Computed values

With PBE, we obtain for Ti(Nb) in NbW2CrP2 (No. 99) (1 of 4 replaced) (remark: doubtful: the cell, or its vacuum, may be too small for this result) an average of the 14 shortest interatomic distances from the doping site of 2.819 Å.
Calculations on Ca(K) (14-fold site) in K2H4PN (No. 6) (1 of 8 replaced) with PBE yield an average of the 14 shortest interatomic distances from the doping site of 3.090 Å and a volume change per atom of -3.842 %.